## substitutional La on the Hf site with a paired O vacancy at the 180° domain boundary on the (100) plane in polar Pca2₁ HfO₂, with the tetragonal pattern reversed and the polar layers in register, charge +1, defect at (0, 0, 0) and (-0.25, -0.25, -0.25) of the non-polar parent's cell, 3-fold O site, one defect per 51 Å² of wall, wall moving with oxygen crossing the cation plane
HSE06 on r2SCAN+rVV10 geometries results
remark: not checked against measurements
barrier for the same area of wall without the defect: 0.097 eV

## proton bound to oxygen at the 180-degree domain wall on (010) in polar orthorhombic (Pca21) ZrO₂, tetragonal mode preserved across the wall, polar layers in registry, charge state +1, defect at (0.25, 0.75, 0.25) in the nonpolar parent cell, 3-fold coordinated O site, one defect per 54 Å² of wall, wall motion with O remaining inside its cation tetrahedron
r2SCAN on r2SCAN+rVV10 geometries results
remark: not checked against measurements
barrier for the same area of wall without the defect: 0.056 eV

## wurtzite AlN with Sc on an Al site paired with a vacant N site at the 180° domain wall on (101̄0), zigzag IDB*, defect charge +1 e, positions (0.333, 0.667, 0) and (0.333, 0.667, 0.5) in fractions of the non-polar parent unit cell, 1 defect/93 Å² of domain wall, wall constrained to stay flat while moving
PBEsol on r2SCAN+rVV10 geometries results
remark: not checked against measurements
barrier for the same area of wall without the defect: 2.868 eV

## substitutional Y on the Zr site with a paired O vacancy at the 180° domain boundary on the (010) plane in polar Pca2₁ ZrO₂, X_2^- mode changes sign across the DW, polar layers unshifted (locally Pbca), q = +1, pair at (0, 0, 0) and (0.25, -0.25, 0.25) in the nonpolar reference cell, O_3c site, 1 pair/54 Å² of DW, DW motion by O shifts across the cation plane
r2SCAN on r2SCAN+rVV10 geometries results
remark: not checked against measurements
barrier for the same area of wall without the defect: 0.688 eV

## substitutional La on the Hf site with a paired O vacancy at the 180° domain boundary on the (010) plane in polar Pca2₁ Hf₀.₅Zr₀.₅O₂, tetragonal pattern preserved, polar layers aligned, layered cation ordering along c, charge state +1, defect at (0, 0, 0) and (0.25, -0.25, 0.25) in the nonpolar parent cell, 3-fold coordinated O site, one defect per 53 Å² of wall area, wall motion with O remaining inside its cation tetrahedron
r2SCAN on r2SCAN+rVV10 geometries results
remark: not checked against measurements
barrier for the same area of wall without the defect: 0.158 eV

## nitrogen vacancy located in the (213̄0) 180° domain wall of wurtzite-structure GaN, IDB* domain wall, kink-to-kink distance 2½ cells, step carried by the kinks already present, charge state q = +1, planar defect density of 1 per 87 Å² of wall
r2SCAN on r2SCAN+rVV10 geometries results
remark: not checked against measurements
barrier for the same area of wall without the defect: 1.135 eV

## interstitial Li at the 180° domain wall on (010) in polar orthorhombic (Pca21) Hf0.5Zr0.5O2, sign change of the tetragonal order parameter at a locally Pbca wall, polar sheets in register, layer-by-layer cation order along c, charge +1 defect at (x, y, z) = (0, 0, 0.5) of the nonpolar parent cell, one every 53 Å² of wall, O crosses the metal plane during wall migration
r2SCAN+rVV10 results
remark: not checked against measurements
barrier for the same area of wall without the defect: 0.743 eV

## substitutional La on the Zr site with a paired O vacancy at the 180° domain boundary on the (010) plane in polar Pca2₁ ZrO₂, X_2^- mode changes sign across the DW, polar layers unshifted (locally Pbca), q = +1, pair at (0, 0, 0) and (-0.25, -0.25, 0.25) in the nonpolar reference cell, O_3c site, 1 pair/54 Å² of DW, DW motion by O shifts across the cation plane
r2SCAN on r2SCAN+rVV10 geometries results
remark: not checked against measurements
barrier for the same area of wall without the defect: 0.688 eV